Simulation summary

At the r2SCAN+U level, Cr2Ti3SnP6O24 (space group P1, #1) shows an average partial charge on chromium by Bader partitioning of 1.58 e, an average partial charge on titanium by Bader partitioning of 2.28 e, an average partial charge on tin by Bader partitioning of 2.74 e, an average partial charge on phosphorus by Bader partitioning of 3.91 e and an average partial charge on oxygen by Bader partitioning of -1.51 e.
According to r2SCAN+rVV10, K2BeSnSe4 (space group I-4) has an E_above_hull of 27 meV per atom, a cohesive energy of the solid of 3.50 eV/atom, a mass density of 3.90 g/cm^3 and a heat of formation with spin-orbit effects included of -0.996 eV/atom.